With HSE06, we obtain for Ca1 Zn1 (Pnma, #62) a bulk modulus of 30 GPa.